With r²SCAN, we obtain for Ti3N (titanium nitride) (Cmmm, no. 65) (keeping the Ti3O lattice) a calculated E_gap of 0.0 eV. With mBJ, we obtain for Al4As2NP (Amm2, no. 38) (remark: doubtful: so small a gap may close between the k-points) a calculated E_gap of 0.1 eV.